Relaxed structures from a DFT study of La on Hf's site next to Y on Hf's site in HfSiO4 (I41/amd)

They can include metastable forms and reference structures, such as a clean host or a free molecule. Learned potentials proposed many of the starting structures, and made any amorphous part.

A periodic cell (Hf28LaO120Si30Y, net moment 2 μB), relaxed in HSE06:
180
Lattice="9.8859 3.2953 8.9375 3.2953 -9.8859 -8.9375 -3.2953 9.8859 -8.9375" pbc="T T T"
O 0.022 1.28 -15.817
Si 0.007 0.032 -14.81
O 1.232 -3.342 -14.42
O 1.219 0.025 -13.737
Si -0.018 3.318 -13.396
Hf 3.294 0.007 -13.331
O 3.305 -2.078 -12.968
O 3.285 2.094 -12.959
O -0.042 2.103 -12.315
O -0.014 4.52 -12.309
Si 3.314 -3.292 -11.91
Si 3.283 3.314 -11.909
O -2.063 6.638 -11.597
O 2.085 0.013 -11.462
O 4.518 0.002 -11.482
O 2.103 -3.274 -10.842
O 4.525 -3.261 -10.841
O 2.062 3.312 -10.843
O 4.48 3.312 -10.826
Si 3.292 -6.506 -10.437
Si 3.306 0.016 -10.406
Hf 0.018 3.298 -10.424
Hf 6.543 3.291 -10.435
O -0.027 1.211 -10.015
O 6.613 1.205 -10.02
O -0.027 5.321 -9.976
O 3.301 -5.276 -9.39
O 3.276 5.379 -9.353
O 3.296 -7.649 -9.314
O 3.311 -1.194 -9.339
O 3.295 1.231 -9.344
Hf 3.322 -3.265 -8.929
Si 6.63 0.003 -8.931
Hf 3.252 3.304 -8.927
Si -0.019 6.556 -8.927
O 7.629 3.284 -8.561
O 1.244 -3.299 -8.527
O 5.393 -3.26 -8.519
O 1.181 3.289 -8.529
O 5.262 3.296 -8.481
O 1.207 0.009 -7.883
O 5.4 0.012 -7.881
O 1.202 6.597 -7.853
O 5.385 -6.569 -7.836
O 7.829 -0.034 -7.826
O -1.218 6.568 -7.819
Hf 3.301 0.014 -7.459
Si -0.031 3.286 -7.456
Hf 3.292 6.577 -7.452
Hf 3.297 -6.573 -7.444
Si 6.596 -3.279 -7.442
Si 6.489 3.291 -7.436
O 3.322 -4.498 -7.053
O 3.318 -2.071 -7.032
O 3.258 2.089 -7.025
O 3.246 4.516 -7.033
O 9.917 2.026 -6.835
O 6.612 -4.496 -6.375
O 6.586 -2.074 -6.365
O -0.015 2.079 -6.39
O 6.565 2.08 -6.358
O -0.02 4.501 -6.382
O 6.565 4.502 -6.361
O 0 8.66 -6.28
Si 3.317 -3.295 -5.97
Hf 6.581 -0.002 -5.955
Si 3.274 3.304 -5.956
Hf 6.591 6.578 -5.97
Hf 6.573 -6.565 -5.944
Hf 0.02 6.569 -5.935
O 2.072 -0.007 -5.593
O 4.515 0.016 -5.606
O 4.507 -6.548 -5.509
O 8.68 -0.036 -5.48
O 2.087 6.602 -5.545
O 4.51 6.576 -5.546
O 8.656 6.639 -5.53
O 2.088 -3.322 -4.926
O 4.53 -3.33 -4.898
O 8.671 -3.251 -4.899
O 2.059 3.319 -4.89
O 4.501 3.337 -4.9
O 2.082 9.863 -4.884
O 8.662 3.304 -4.825
Hf 6.596 -3.287 -4.47
Si 3.297 0.006 -4.534
Hf -0.005 3.291 -4.479
Hf 6.576 3.285 -4.464
Si 3.298 6.589 -4.469
Si 9.901 -0.01 -4.414
O 6.599 -5.365 -4.052
O 6.598 -1.213 -4.055
O -0.048 1.217 -4.126
O 0.021 5.382 -4.05
O 6.61 5.37 -4.054
O 6.541 7.807 -4.055
O 6.608 1.206 -4.05
O 3.353 -1.261 -3.543
O 3.321 1.268 -3.536
O 9.823 -5.368 -3.427
O 9.916 -1.223 -3.355
O 9.914 1.217 -3.371
O 3.275 5.38 -3.396
O 3.31 7.808 -3.399
Hf 3.322 -3.279 -2.996
Hf 9.889 -3.305 -2.98
Si 6.654 -0.007 -2.977
Hf 3.278 3.296 -2.984
Si 6.52 6.587 -3.005
Hf 3.304 9.889 -2.984
Hf 9.877 3.298 -2.949
O 5.391 -3.304 -2.57
O 7.811 -3.291 -2.567
O 11.964 -3.276 -2.579
O 1.199 3.324 -2.585
O 5.373 3.285 -2.573
O 5.391 9.863 -2.605
O 7.796 3.273 -2.546
O 1.172 -0.062 -2.092
O 5.506 -0.014 -1.852
O 7.891 -0.01 -1.927
O 5.343 6.492 -1.914
O 7.76 6.622 -1.916
Y 3.316 0.003 -1.609
Si 6.637 9.77 -1.603
Si 6.599 -3.301 -1.493
Hf 9.942 -0.011 -1.481
Si 6.576 3.243 -1.494
Hf 3.283 6.6 -1.493
O 9.874 -4.511 -1.089
O 3.286 -2.172 -1.105
O 9.902 -2.091 -1.063
O 9.884 2.077 -1.067
O 3.287 2.172 -1.111
O 3.356 8.679 -1.074
O 3.282 4.57 -1.046
O 6.84 8.355 -0.788
O 6.617 -2.095 -0.413
O 6.597 2.049 -0.406
O 6.58 4.452 -0.41
O 6.568 10.702 -0.317
Si 9.888 -3.31 -0.001
Hf 6.693 -0.026 -0.033
Si 3.285 3.333 -0.001
Si 9.874 3.293 -0.002
Hf 6.56 6.444 0.026
La 6.589 13.129 -0.03
O 8.712 -0.021 0.399
O 8.643 6.536 0.408
O 4.52 6.612 0.428
O 2.334 -0.007 0.454
O 4.644 -0.002 0.629
O 8.671 -3.318 1.072
O 11.092 -3.301 1.085
O 4.504 3.291 1.073
O 8.657 3.289 1.069
Si 9.92 -0.017 1.475
Hf 6.572 3.256 1.508
Si 3.39 0.001 1.644
Hf 6.607 9.914 1.65
O 6.588 7.802 1.841
O 6.619 -1.23 1.901
O 6.603 1.189 1.901
O 6.568 5.363 1.919
O 9.888 -1.225 2.549
O 9.895 1.205 2.522
O 3.309 1.227 2.658
Hf 9.875 3.298 2.942
Si 6.593 -0.022 2.982
Si 6.583 6.608 2.964
O 5.356 3.278 3.377
O 7.771 3.28 3.379
O 7.806 -0.002 4.045
O 7.796 6.612 4.033
Hf 9.898 0.009 4.405
Si 6.561 3.288 4.462
O 9.824 2.072 4.778
O 6.516 2.067 5.523
Si 9.809 3.279 5.86
O 8.54 3.267 6.85

A periodic cell (Hf28LaO120Si30Y, net moment 2 μB), relaxed in HSE06:
180
Lattice="9.8859 3.2953 8.9375 3.2953 -9.8859 -8.9375 -3.2953 9.8859 -8.9375" pbc="T T T"
O 0.019 1.285 -15.812
Si 0.003 0.034 -14.811
O 1.234 -3.337 -14.423
O 1.218 0.02 -13.738
Si -0.018 3.321 -13.395
Hf 3.291 0.009 -13.338
O 3.303 -2.075 -12.976
O 3.29 2.095 -12.957
O -0.039 2.104 -12.315
O -0.015 4.522 -12.307
Si 3.318 -3.287 -11.915
Si 3.288 3.316 -11.907
O -2.059 6.648 -11.596
O 2.086 0.014 -11.465
O 4.518 0.002 -11.483
O 2.108 -3.27 -10.846
O 4.529 -3.252 -10.846
O 2.065 3.313 -10.844
O 4.485 3.315 -10.824
Si 3.293 -6.503 -10.439
Si 3.306 0.017 -10.408
Hf 0.021 3.301 -10.424
Hf 6.551 3.292 -10.43
O -0.028 1.213 -10.014
O 6.613 1.205 -10.02
O -0.029 5.324 -9.975
O 3.305 -5.271 -9.395
O 3.28 5.376 -9.353
O 3.296 -7.644 -9.314
O 3.31 -1.192 -9.34
O 3.295 1.231 -9.345
La -3.274 9.837 -8.965
Hf 3.329 -3.263 -8.931
Si 6.631 0.004 -8.929
Hf 3.256 3.302 -8.927
Si -0.013 6.561 -8.928
O 7.633 3.283 -8.559
O 1.254 -3.3 -8.53
O 5.397 -3.255 -8.521
O 1.183 3.292 -8.53
O 5.263 3.296 -8.477
O 1.206 0.011 -7.882
O 5.401 0.013 -7.88
O 1.208 6.601 -7.853
O 5.384 -6.562 -7.836
O 7.829 -0.033 -7.823
O -1.214 6.576 -7.821
Hf 3.301 0.013 -7.46
Si -0.029 3.291 -7.457
Hf 3.299 6.567 -7.45
Hf 3.297 -6.572 -7.443
Si 6.599 -3.274 -7.442
Si 6.495 3.29 -7.436
O 3.325 -4.496 -7.055
O 3.321 -2.07 -7.032
O 3.259 2.086 -7.024
O 3.248 4.512 -7.033
O 9.906 2.026 -6.832
O 6.613 -4.491 -6.375
O 6.587 -2.07 -6.363
O -0.016 2.082 -6.393
O 6.567 2.08 -6.354
O -0.017 4.507 -6.384
O 6.57 4.501 -6.359
O 0.037 8.674 -6.293
Si 3.319 -3.294 -5.971
Hf 6.58 0 -5.952
Si 3.276 3.301 -5.954
Hf 6.594 6.576 -5.971
Hf 6.569 -6.559 -5.942
Hf 0.024 6.582 -5.941
O 2.071 -0.005 -5.592
O 4.514 0.017 -5.606
O 4.507 -6.542 -5.507
O 8.679 -0.038 -5.478
O 2.092 6.602 -5.545
O 4.517 6.562 -5.542
O 8.656 6.643 -5.528
O 2.09 -3.32 -4.927
O 4.532 -3.329 -4.898
O 8.672 -3.247 -4.901
O 2.06 3.318 -4.891
O 4.503 3.339 -4.898
O 2.08 9.846 -4.88
O 8.661 3.305 -4.821
Hf 6.597 -3.286 -4.471
Si 3.297 0.007 -4.533
Hf -0.004 3.295 -4.482
Hf 6.577 3.285 -4.461
Si 3.303 6.586 -4.469
Si 9.903 -0.009 -4.415
O 6.603 -5.364 -4.052
O -0.062 1.218 -4.133
O 0.025 5.387 -4.054
O 6.613 5.371 -4.052
O 6.542 7.81 -4.056
O 6.59 -1.213 -4.05
O 6.6 1.205 -4.041
O 3.355 -1.259 -3.543
O 3.323 1.271 -3.537
O 9.828 -5.367 -3.437
O 9.923 -1.223 -3.357
O 9.916 1.217 -3.371
O 3.276 5.381 -3.393
O 3.32 7.809 -3.403
Hf 3.327 -3.275 -2.996
Hf 9.892 -3.306 -2.983
Si 6.646 -0.009 -2.97
Hf 3.279 3.297 -2.983
Hf 9.879 3.3 -2.95
Si 6.523 6.59 -3.006
Hf 3.303 9.891 -2.98
O 5.395 -3.311 -2.573
O 7.814 -3.29 -2.567
O 11.965 -3.272 -2.581
O 1.199 3.324 -2.589
O 5.375 3.283 -2.566
O 5.392 9.865 -2.611
O 7.798 3.276 -2.545
O 1.171 -0.054 -2.108
O 7.894 -0.014 -1.931
O 5.346 6.494 -1.914
O 7.763 6.623 -1.917
O 5.505 -0.021 -1.831
Y 3.298 0.012 -1.605
Si 6.638 9.775 -1.606
Si 6.601 -3.306 -1.495
Hf 9.952 -0.009 -1.486
Si 6.581 3.242 -1.491
Hf 3.286 6.603 -1.495
O 9.878 -4.509 -1.093
O 3.316 -2.169 -1.107
O 9.903 -2.088 -1.062
O 9.887 2.078 -1.068
O 3.283 2.18 -1.11
O 3.358 8.681 -1.074
O 3.281 4.576 -1.046
O 6.842 8.36 -0.792
O 6.614 -2.098 -0.414
O 6.617 2.051 -0.4
O 6.58 4.455 -0.408
O 6.564 10.703 -0.318
Si 9.892 -3.31 -0.003
Hf 6.725 -0.039 -0.042
Si 3.283 3.34 -0.002
Si 9.873 3.294 -0.003
Hf 6.563 6.452 0.022
O 2.352 -0.056 0.437
O 8.726 -0.01 0.401
O 8.645 6.539 0.407
O 4.524 6.615 0.428
O 4.736 0.178 0.718
O 8.675 -3.322 1.07
O 11.095 -3.298 1.084
O 4.503 3.301 1.072
O 8.655 3.286 1.069
Si 9.935 -0.016 1.476
Hf 6.566 3.274 1.502
Si 3.373 0.025 1.629
Hf 6.607 9.92 1.649
O 6.59 7.805 1.838
O 6.663 -1.253 1.906
O 6.544 1.163 1.895
O 6.57 5.366 1.918
O 9.894 -1.224 2.548
O 9.904 1.206 2.521
O 3.275 1.238 2.662
Hf 9.877 3.3 2.941
Si 6.586 -0.06 2.988
Si 6.585 6.614 2.963
O 5.353 3.279 3.372
O 7.761 3.257 3.366
O 7.807 0.015 4.035
O 7.798 6.616 4.029
Hf 9.902 0.013 4.403
Si 6.556 3.283 4.459
O 9.819 2.075 4.774
O 6.509 2.064 5.522
Si 9.802 3.282 5.857
O 8.536 3.265 6.848

A periodic cell (Hf28LaO120Si30Y, charge -1, net moment 1 μB), relaxed in HSE06:
180
Lattice="9.8859 3.2953 8.9375 3.2953 -9.8859 -8.9375 -3.2953 9.8859 -8.9375" pbc="T T T"
O 0.003 1.192 -15.972
O 1.188 -3.306 -14.492
O 1.207 -0.013 -13.822
Hf 3.29 -0.006 -13.414
Si 0.015 3.28 -13.402
O 3.25 -2.08 -13.068
O 3.315 2.089 -12.986
O 0.03 2.073 -12.32
O 0.027 4.5 -12.336
Si 3.225 -3.304 -12.005
Si 3.322 3.304 -11.911
O 2.081 0.032 -11.512
O 4.498 0.04 -11.523
O -2.086 6.577 -11.488
O 1.947 -3.3 -11.029
O 4.478 -3.304 -11.027
O 2.108 3.327 -10.845
O 4.534 3.338 -10.844
Si 3.303 -6.711 -10.44
Si 3.297 0.113 -10.437
Hf 0.06 3.285 -10.435
Hf 6.601 3.311 -10.43
O 6.584 -1.119 -10.05
O 0.02 1.211 -10.005
O 6.58 1.277 -9.989
O 0.001 5.365 -10.014
O 3.3 -7.942 -9.398
O 3.306 1.344 -9.395
O 3.312 -5.581 -9.309
O 3.299 -1.017 -9.306
O 3.31 5.403 -9.338
La 3.293 -3.299 -8.957
Si 0.004 -0.006 -8.937
Si 6.582 0.043 -8.941
Hf 3.322 3.338 -8.924
Si -0.007 6.579 -8.944
O 5.636 -3.292 -8.479
O 1.242 3.295 -8.524
O 5.388 3.333 -8.514
O 7.81 3.305 -8.517
O 1.208 0.004 -7.851
O 7.797 -0.005 -7.864
O -1.222 6.578 -7.871
O 1.21 6.587 -7.882
O 5.392 -6.615 -7.839
O 5.386 0.03 -7.839
Si 0.034 3.281 -7.452
Hf 3.299 6.609 -7.453
Hf 3.308 -6.619 -7.432
Hf 3.298 0.024 -7.433
Si 6.6 3.312 -7.445
Si 6.705 -3.291 -7.296
O 3.306 2.098 -7.042
O 9.871 2.062 -7.021
O 3.306 4.523 -7.02
O 3.327 -4.584 -6.858
O 3.326 -2.011 -6.857
O 0.004 2.072 -6.377
O 6.609 2.097 -6.373
O 0.011 4.498 -6.399
O 6.591 4.518 -6.367
O -0.012 8.664 -6.391
O 6.611 -4.519 -6.286
O 6.613 -2.066 -6.281
Si 3.305 3.3 -5.956
Si 9.88 3.284 -5.956
Hf -0.009 6.584 -5.989
Hf 6.599 6.594 -5.965
Hf 6.595 -6.611 -5.943
Si 3.308 -3.298 -5.889
Hf 6.58 0.03 -5.945
O 8.655 -0.009 -5.562
O 2.075 6.59 -5.588
O 4.519 6.6 -5.601
O 4.53 -6.645 -5.525
O 2.073 0.038 -5.529
O 4.515 0.054 -5.517
O 8.677 6.545 -5.524
O 8.679 -3.309 -4.887
O 2.082 3.274 -4.899
O 4.523 3.261 -4.893
O 8.669 3.307 -4.882
O 2.063 9.909 -4.888
O 2.076 -3.302 -4.835
O 4.522 -3.296 -4.811
Si 3.289 0.009 -4.461
Si 9.86 -0.004 -4.478
Hf 0.01 3.283 -4.481
Hf 6.59 3.306 -4.468
Si 3.302 6.592 -4.529
Hf 6.591 -3.289 -4.398
O -0.017 1.194 -4.054
O 6.595 1.227 -4.052
O -0.044 5.36 -4.133
O 6.605 5.379 -4.056
O 6.62 7.799 -4.057
O 6.601 -5.372 -4.037
O 6.577 -1.2 -4.024
O 3.339 5.325 -3.537
O 3.335 7.858 -3.535
O 9.9 -5.369 -3.402
O 3.294 -1.216 -3.399
O 9.817 -1.226 -3.419
O 3.281 1.211 -3.376
O 9.819 1.221 -3.422
Hf 3.289 -3.302 -2.964
Hf 9.901 -3.291 -2.983
Si 6.569 0.02 -2.971
Hf 3.296 3.296 -2.98
Hf 9.886 3.289 -2.981
Si 6.661 6.588 -2.982
Hf 3.286 9.888 -2.985
O 7.81 -3.289 -2.55
O 11.974 -3.329 -2.576
O 1.209 3.241 -2.591
O 5.384 3.288 -2.571
O 7.806 3.309 -2.562
O 5.378 9.882 -2.576
O 5.382 -3.29 -2.53
O 1.207 -0.056 -1.918
O 5.351 0.016 -1.906
O 7.771 0.021 -1.893
O 5.511 6.587 -1.86
O 7.895 6.584 -1.928
Y 3.321 6.593 -1.607
Si 6.6 -3.275 -1.471
Hf 3.272 -0.014 -1.496
Hf 9.838 0.001 -1.503
Si 6.591 3.299 -1.493
Si 6.581 9.863 -1.492
O 9.912 -4.498 -1.079
O 3.283 -2.096 -1.08
O 9.882 -2.083 -1.092
O 9.872 2.088 -1.088
O 3.301 4.416 -1.109
O 3.284 2.02 -1.045
O 6.586 -2.061 -0.409
O 6.571 2.091 -0.415
O 6.612 4.506 -0.412
O 6.603 8.655 -0.413
O 6.57 11.066 -0.408
Si 9.9 -3.285 -0.005
Hf 6.536 0.014 0.001
Si 3.295 3.255 0
Hf 6.694 6.581 -0.031
Hf 6.583 13.131 0.002
O 2.06 -0.032 0.416
O 4.479 -0.011 0.412
O 10.912 -0.005 0.369
O 8.714 6.572 0.403
O 8.546 0.006 0.454
O 4.644 6.596 0.61
O 8.679 -3.281 1.055
O 11.101 -3.298 1.086
O 4.509 3.299 1.082
O 8.671 3.283 1.07
Si 3.271 -0.009 1.485
Si 9.776 -0.001 1.496
Hf 6.589 3.289 1.489
Hf 6.576 9.874 1.491
O 6.551 -1.205 1.913
O 6.541 1.225 1.904
O 6.624 5.371 1.903
O 6.615 7.792 1.901
O 9.848 -1.21 2.574
O 3.283 1.202 2.564
O 9.86 1.211 2.568
Si 6.57 0.012 2.98
Hf 9.888 3.285 2.98
Si 6.602 6.582 2.982
O 5.381 3.305 3.396
O 7.803 3.29 3.388
O 7.798 0.043 4.034
O 7.813 6.59 4.053
Hf 9.877 -0.005 4.469
Si 6.595 3.297 4.468
O 9.889 2.068 4.869
O 6.586 2.089 5.543
Si 9.88 3.27 5.952
O 8.666 3.25 7.02

A periodic cell (Hf28LaO120Si30Y, charge +1, net moment 3 μB), relaxed in DD-r2SCAN (26.9% exact exchange):
180
Lattice="9.8282 3.2761 8.9057 3.2761 -9.8282 -8.9057 -3.2761 9.8282 -8.9057" pbc="T T T"
O -0.017 1.195 -15.923
O 1.174 -3.31 -14.445
O 1.191 -0.007 -13.804
Hf 3.259 0.019 -13.428
Si 0.027 3.249 -13.356
O 3.218 -2.06 -13.041
O 3.319 2.069 -12.938
O 0.048 2.044 -12.281
O 0.066 4.453 -12.278
Si 3.069 -3.282 -12.048
Si 3.351 3.283 -11.888
O 2.038 -0.065 -11.53
O 4.457 0.019 -11.512
O -2.081 6.532 -11.433
O 4.462 -3.137 -11.135
O 1.953 -3.279 -10.949
O 2.142 3.228 -10.799
O 4.532 3.375 -10.809
Si 3.234 0.084 -10.504
Si 3.284 -6.638 -10.409
Hf 0.065 3.249 -10.4
Hf 6.579 3.306 -10.39
O 6.492 -1.108 -9.994
O 0.042 1.196 -9.961
O 0.015 5.317 -9.974
O 6.495 1.275 -9.95
O 3.059 1.487 -9.66
O 3.274 -7.848 -9.355
O 3.327 -5.474 -9.321
O 3.278 5.406 -9.307
O 3.32 -0.827 -9.219
La 3.283 -3.215 -8.874
Si 0.022 -0.014 -8.895
Si 6.501 0.055 -8.896
Hf 3.333 3.432 -8.875
Si -0.011 6.529 -8.916
O 5.614 -3.322 -8.496
O 1.267 3.292 -8.493
O 5.352 3.307 -8.473
O 7.76 3.291 -8.486
O 1.2 6.545 -7.858
O 5.358 -6.559 -7.82
O 1.222 -0.002 -7.807
O 7.723 0.002 -7.839
O 5.312 0.077 -7.79
O -1.223 6.517 -7.849
Hf 3.288 -6.574 -7.42
Si 0.071 3.255 -7.423
Si 6.565 3.298 -7.413
Hf 3.281 6.601 -7.411
Si 6.608 -3.238 -7.291
Hf 3.264 -0.019 -7.248
O 3.292 2.073 -7.077
O 9.798 2.054 -7.003
O 3.297 4.5 -6.987
O 3.289 -4.551 -6.849
O 3.285 -2.017 -6.792
O 0.02 2.047 -6.363
O 0.025 4.465 -6.38
O -0.019 8.615 -6.386
O 6.588 -4.47 -6.285
O 6.503 -2.031 -6.267
O 6.57 2.09 -6.349
O 6.545 4.5 -6.346
Si 3.286 3.256 -5.953
Hf -0.013 6.533 -6.015
Hf 6.556 -6.545 -5.942
Hf 6.54 0.043 -5.911
Si 9.805 3.273 -5.947
Hf 6.561 6.559 -5.932
Si 3.275 -3.316 -5.838
O 2.043 6.541 -5.562
O 4.48 6.585 -5.551
O 4.507 -6.607 -5.515
O 2.05 0.032 -5.457
O 8.595 -0.013 -5.545
O 8.627 6.513 -5.491
O 4.474 0.05 -5.448
O 8.615 -3.311 -4.866
O 2.066 3.226 -4.908
O 4.49 3.215 -4.891
O 8.606 3.285 -4.87
O 2.042 9.856 -4.879
O 2.052 -3.311 -4.799
O 4.489 -3.299 -4.786
Si 9.79 -0.015 -4.466
Hf 0.006 3.235 -4.473
Hf 6.542 3.287 -4.453
Si 3.256 6.543 -4.504
Hf 6.545 -3.26 -4.387
Si 3.259 0 -4.389
O -0.074 5.311 -4.117
O 6.54 -5.335 -4.018
O 6.544 -1.19 -4.003
O -0.03 1.182 -4.037
O 6.553 1.224 -4.031
O 6.562 5.343 -4.029
O 6.578 7.751 -4.022
O 3.302 5.292 -3.508
O 3.223 7.793 -3.486
O 9.861 -5.331 -3.395
O 3.265 -1.226 -3.361
O 9.763 -1.22 -3.401
O 9.77 1.203 -3.414
O 3.252 1.203 -3.336
Hf 9.839 -3.27 -2.963
Si 6.522 0.024 -2.956
Hf 3.277 3.269 -2.968
Hf 9.795 3.257 -2.986
Si 6.642 6.543 -2.966
Hf 3.263 9.849 -2.967
Hf 3.264 -3.296 -2.936
O 11.899 -3.3 -2.567
O 1.201 3.242 -2.592
O 5.344 3.273 -2.561
O 5.344 -3.255 -2.514
O 7.763 -3.256 -2.535
O 7.754 3.286 -2.544
O 5.329 9.804 -2.541
O 1.197 -0.04 -1.907
O 5.311 0.017 -1.899
O 7.719 0.031 -1.884
O 7.876 6.531 -1.926
O 5.516 6.547 -1.824
Y 3.399 6.561 -1.564
Si 6.558 -3.218 -1.471
Hf 3.249 -0.014 -1.47
Hf 9.746 -0.003 -1.474
Si 6.541 3.28 -1.486
Si 6.538 9.801 -1.474
O 9.847 -4.466 -1.063
O 3.252 -2.089 -1.061
O 9.817 -2.063 -1.075
O 9.83 2.067 -1.074
O 3.294 4.406 -1.104
O 3.259 2.019 -1.034
O 6.549 -2.028 -0.401
O 6.525 2.083 -0.413
O 6.566 4.485 -0.415
O 6.582 8.602 -0.398
O 6.517 11.007 -0.406
Si 9.838 -3.259 0.005
Hf 6.492 0.027 0.006
Si 3.275 3.248 0
Hf 6.722 6.526 -0.026
Hf 6.539 13.075 -0.005
O 2.037 -0.024 0.416
O 4.45 -0.006 0.413
O 10.858 0 0.39
O 8.699 6.535 0.407
O 8.501 0.004 0.453
O 4.727 6.752 0.732
O 8.621 -3.264 1.06
O 11.04 -3.26 1.08
O 4.485 3.299 1.073
O 8.631 3.257 1.064
Si 3.245 -0.001 1.47
Si 9.718 -0.004 1.501
Hf 6.555 3.264 1.485
Hf 6.514 9.842 1.474
O 6.507 -1.194 1.916
O 6.512 1.22 1.907
O 6.641 5.316 1.904
O 6.48 7.715 1.889
O 3.26 1.208 2.537
O 9.779 -1.207 2.574
O 9.798 1.2 2.569
Si 6.53 0.015 2.977
Hf 9.807 3.254 2.978
Si 6.547 6.499 2.983
O 5.345 3.299 3.39
O 7.757 3.252 3.383
O 7.74 0.021 4.041
O 7.764 6.572 4.022
Hf 9.811 -0.012 4.468
Si 6.554 3.281 4.454
O 9.822 2.046 4.87
O 6.538 2.08 5.526
Si 9.821 3.249 5.935
O 8.616 3.239 7

A periodic cell (Hf28LaO120Si30Y, net moment 2 μB), relaxed in DD-r2SCAN (26.9% exact exchange):
180
Lattice="9.8282 3.2761 8.9057 3.2761 -9.8282 -8.9057 -3.2761 9.8282 -8.9057" pbc="T T T"
O 0.022 1.281 -15.75
Si 0.003 0.035 -14.756
O 1.229 -3.32 -14.366
O 1.213 0.017 -13.694
Hf 3.273 0.009 -13.289
Si -0.016 3.299 -13.349
O 3.287 -2.062 -12.927
O 3.27 2.08 -12.908
O -0.032 2.085 -12.281
O -0.02 4.495 -12.268
Si 3.304 -3.268 -11.874
Si 3.263 3.296 -11.866
O -2.045 6.612 -11.552
O 2.072 0.011 -11.421
O 4.493 0.001 -11.439
O 2.099 -3.25 -10.812
O 4.51 -3.232 -10.812
O 2.045 3.294 -10.812
O 4.455 3.295 -10.79
Si 3.275 -6.464 -10.404
Si 3.286 0.016 -10.371
Hf 0.004 3.277 -10.391
Hf 6.506 3.271 -10.393
O -0.029 1.204 -9.976
O 6.574 1.198 -9.981
O -0.036 5.291 -9.937
O 3.287 -5.237 -9.369
O 3.276 -7.596 -9.286
O 3.293 -1.187 -9.311
O 3.274 1.225 -9.317
O 3.261 5.343 -9.325
Hf 3.316 -3.242 -8.901
Si 6.594 0.003 -8.898
Hf 3.23 3.282 -8.899
Si -0.015 6.521 -8.897
La -3.257 9.782 -8.934
O 1.255 -3.283 -8.497
O 5.369 -3.235 -8.489
O 1.174 3.271 -8.499
O 7.582 3.262 -8.527
O 5.224 3.274 -8.443
O 1.201 0.008 -7.86
O 5.367 0.012 -7.858
O 5.351 -6.523 -7.814
O 7.785 -0.035 -7.798
O -1.212 6.537 -7.799
O 1.201 6.562 -7.829
Hf 3.277 -6.532 -7.418
Si 6.566 -3.255 -7.418
Hf 3.282 0.014 -7.435
Si -0.028 3.271 -7.43
Si 6.451 3.269 -7.41
Hf 3.28 6.528 -7.425
O 3.308 -4.47 -7.028
O 3.305 -2.056 -7.003
O 3.235 2.071 -6.996
O 3.225 4.487 -7.005
O 9.847 2.014 -6.801
O 6.579 -4.467 -6.36
O -0.014 2.066 -6.374
O -0.016 4.481 -6.366
O 6.551 -2.057 -6.345
O 6.527 2.065 -6.336
O 6.529 4.474 -6.342
O 0.031 8.619 -6.274
Si 3.302 -3.275 -5.951
Hf 6.531 -6.52 -5.923
Hf 6.541 -0.001 -5.929
Si 3.255 3.282 -5.935
Hf 0.024 6.54 -5.919
Hf 6.556 6.534 -5.947
O 2.056 -0.008 -5.57
O 4.489 0.017 -5.585
O 4.483 -6.499 -5.486
O 8.627 -0.041 -5.451
O 4.492 6.526 -5.521
O 2.08 6.564 -5.521
O 8.605 6.603 -5.507
O 2.078 -3.303 -4.915
O 4.509 -3.314 -4.885
O 8.622 -3.227 -4.891
O 2.046 3.3 -4.878
O 4.477 3.319 -4.887
O 2.066 9.789 -4.87
O 8.608 3.286 -4.808
Hf 6.561 -3.268 -4.456
Si 3.277 0.006 -4.52
Hf -0.004 3.274 -4.467
Si 3.287 6.549 -4.454
Si 9.847 -0.011 -4.398
Hf 6.537 3.266 -4.447
O -0.064 1.211 -4.117
O 6.565 -5.332 -4.036
O 6.549 -1.209 -4.031
O 6.56 1.198 -4.021
O 6.572 5.336 -4.038
O 0.028 5.353 -4.036
O 6.515 7.763 -4.033
O 3.339 -1.257 -3.539
O 3.303 1.265 -3.533
O 9.766 -5.335 -3.43
O 9.86 1.211 -3.363
O 3.262 5.349 -3.385
O 3.303 7.766 -3.396
O 9.868 -1.219 -3.348
Hf 3.312 -3.26 -2.986
Hf 9.835 -3.288 -2.974
Si 6.606 -0.011 -2.957
Hf 3.261 3.279 -2.975
Si 6.508 6.544 -2.989
Hf 3.281 9.834 -2.974
Hf 9.821 3.281 -2.941
O 5.363 -3.295 -2.561
O 7.771 -3.27 -2.556
O 11.895 -3.253 -2.57
O 1.195 3.305 -2.577
O 5.342 3.262 -2.556
O 5.357 9.815 -2.603
O 7.755 3.254 -2.533
O 1.161 -0.066 -2.112
O 7.852 -0.017 -1.929
O 5.324 6.466 -1.909
O 7.722 6.574 -1.903
O 5.475 -0.023 -1.822
Y 3.275 0.01 -1.607
Si 6.595 9.747 -1.611
Si 6.563 -3.288 -1.491
Hf 9.899 -0.011 -1.482
Si 6.542 3.217 -1.488
Hf 3.275 6.566 -1.491
O 9.819 -4.485 -1.087
O 3.301 -2.158 -1.101
O 9.847 -2.075 -1.055
O 9.83 2.061 -1.06
O 3.264 2.165 -1.105
O 3.343 8.629 -1.068
O 3.267 4.55 -1.039
O 6.795 8.342 -0.771
O 6.576 -2.085 -0.417
O 6.58 2.03 -0.406
O 6.537 4.42 -0.409
O 6.518 10.639 -0.313
Si 9.835 -3.292 -0.003
Hf 6.699 -0.041 -0.043
Si 3.264 3.319 -0.003
Si 9.816 3.271 -0.004
Hf 6.531 6.401 0.016
O 2.339 -0.063 0.429
O 8.682 -0.014 0.4
O 8.59 6.501 0.414
O 4.504 6.578 0.427
O 4.702 0.177 0.72
O 8.623 -3.304 1.061
O 11.032 -3.281 1.076
O 4.478 3.275 1.063
O 8.603 3.263 1.06
Si 9.884 -0.019 1.469
Hf 6.529 3.244 1.497
Si 3.33 0.022 1.627
Hf 6.567 9.86 1.651
O 6.553 7.758 1.829
O 6.621 -1.245 1.899
O 6.502 1.154 1.884
O 6.532 5.328 1.912
O 9.838 -1.221 2.534
O 9.849 1.198 2.504
O 3.253 1.231 2.647
Hf 9.817 3.278 2.929
Si 6.547 6.572 2.947
Si 6.549 -0.054 2.973
O 7.718 3.238 3.359
O 5.32 3.256 3.362
O 7.763 0.012 4.014
O 7.754 6.576 4.007
Hf 9.844 0.007 4.381
Si 6.517 3.263 4.442
O 9.757 2.057 4.755
O 6.466 2.05 5.497
Si 9.739 3.259 5.83
O 8.479 3.243 6.815
